## PbCdSe<sub>2</sub> [R3m], neutral Cd-site vacancy, 28-atom cell
r2SCAN+rVV10 results
mean outward NN displacement Δr around the defect: 0.042 Å
maximum atomic displacement in the host lattice: 1.133 Å

## Ni<sub>2</sub>Cu<sub>3</sub>AlIn<sub>4</sub> [Cm]
HSE06 hybrid DFT results
remark: doubtful: it includes the strain energy of another functional's geometry
mixing energy relative to Ni<sub>2</sub>Cu<sub>3</sub>Al<sub>5</sub> and Ni<sub>2</sub>Cu<sub>3</sub>In<sub>5</sub> in the Cm structure: 5.839 meV atom⁻¹

## CuSnSb [F-43m], (110) surface, 9.1 Å film
DFT (PBEsol) results
electron work function: 4.47 eV

## WPt<sub>5</sub>(10-10) slab [R32], 8.3 Å film
r2SCAN meta-GGA results
electron work function: 5.15 eV

## MoPt<sub>5</sub>Cu<sub>4</sub> [P4/mmm]
r2SCAN meta-GGA results
lattice parameter along the a axis: 2.762 Å
unit-cell parameter c: 18.08 Å
density: 15.95 g/cc
mean nearest-neighbor separation: 2.648 Å
shortest nearest-neighbor distance: 2.617 Å

## La<sub>2</sub>Ru<sub>3</sub>RhSi<sub>2</sub>P<sub>2</sub> [C2]
SOGGA results
density of states within about 0.4 eV of the Fermi energy: 0.438 states/eV per atom
mixing energy relative to LaRu<sub>2</sub>SiP and LaRh<sub>2</sub>SiP in the I4mm structure: -5.039 meV atom⁻¹

## MgHgZnS<sub>3</sub> [P3m1], neutral native Zn interstitial, 48-atom cell
HSE06 hybrid DFT results
calculated largest eigenvalue gap in the neighborhood of the Fermi level: 1.483 eV
calculated occupied-unoccupied gap: 1.483 eV

## TaWMo<sub>2</sub>(010) slab [Immm], 6.7 Å film
DFT (PBEsol) results
electron work function: 4.80 eV

## Sc<sub>2</sub>BiSe(10-10) slab [R-3m], 4.6 Å film
HSE06 hybrid DFT results
remark: doubtful: it includes the strain energy of another functional's geometry
γ<sub>surf</sub>: 0.65 J m⁻²

## Al<sub>3</sub>As<sub>2</sub>Sb [P1], neutral As-site vacancy (site 1 of 4), 24-atom cell, from the pure elements
DFT (PBEsol) results
formation energy E<sub>f</sub>: 3.51 eV

## ScMnO<sub>3</sub> [P2<sub>1</sub>/c]
MS-B86bl results
remark: not the ground state
maximum spin magnetic moment on a single atom: 3.692 Bohr magnetons
measured: ScMnO3 (hexagonal, P63cm): ordered moment = 4 μB (for Mn, 4.2 K, approximate)

## HfPtPdCu [I-4m2], (100) surface, 7.9 Å film
HSE06 hybrid DFT results
calculated VBM–CBM gap: 0.00 eV